DFT results

Ba2SrGeO in P4/mmm by r2SCAN+rVV10 -> imaginary part of the dielectric constant due to interband transitions at 3 eV 9.5, imaginary part of the dielectric constant due to interband transitions at 5 eV 5.4
orthorhombic Ir2 La1 P1 in Cmcm by r2SCAN meta-GGA -> imaginary part of the dielectric constant due to interband transitions at 0.5 eV 21, imaginary part of the dielectric constant due to interband transitions at 0.75 eV 23, imaginary part of the dielectric constant due to interband transitions at 1 eV 19, imaginary part of the dielectric constant due to interband transitions at 1.25 eV 18, imaginary part of the dielectric constant due to interband transitions at 1.5 eV 21, imaginary part of the dielectric constant due to interband transitions at 2 eV 20
rhombohedral Am2 N1 O1 in R-3m by r2SCAN meta-GGA -> imaginary part of the dielectric constant due to interband transitions at 3 eV 4.9, imaginary part of the dielectric constant due to interband transitions at 5 eV 4.2
orthorhombic B2 Nb1 Ni1 in Pnma by r2SCAN meta-GGA -> imaginary part of the dielectric constant due to interband transitions at 3 eV 14, imaginary part of the dielectric constant due to interband transitions at 5 eV 11
Nb4ZnGa in P4/mcc by r2SCAN meta-GGA -> imaginary part of the dielectric constant due to interband transitions at 0.5 eV 65, imaginary part of the dielectric constant due to interband transitions at 0.75 eV 41, imaginary part of the dielectric constant due to interband transitions at 1 eV 39, imaginary part of the dielectric constant due to interband transitions at 1.25 eV 37, imaginary part of the dielectric constant due to interband transitions at 1.5 eV 31, imaginary part of the dielectric constant due to interband transitions at 2 eV 26
tetragonal Al1 Si2 Yb2 in P4/mbm by r2SCAN meta-GGA -> imaginary part of the dielectric constant due to interband transitions at 3 eV 19, imaginary part of the dielectric constant due to interband transitions at 5 eV 7.4
Sc4Rh2PdIn in R-3m by r2SCAN meta-GGA -> imaginary part of the dielectric constant due to interband transitions at 0.5 eV 78, imaginary part of the dielectric constant due to interband transitions at 0.75 eV 43, imaginary part of the dielectric constant due to interband transitions at 1 eV 21, imaginary part of the dielectric constant due to interband transitions at 1.25 eV 11, imaginary part of the dielectric constant due to interband transitions at 1.5 eV 8.1, imaginary part of the dielectric constant due to interband transitions at 2 eV 6.5
Ag6AuSb in P4/mmm by r2SCAN meta-GGA -> imaginary part of the dielectric constant due to interband transitions at 0.5 eV 77, imaginary part of the dielectric constant due to interband transitions at 0.75 eV 57, imaginary part of the dielectric constant due to interband transitions at 1 eV 47, imaginary part of the dielectric constant due to interband transitions at 1.25 eV 27, imaginary part of the dielectric constant due to interband transitions at 1.5 eV 19, imaginary part of the dielectric constant due to interband transitions at 2 eV 12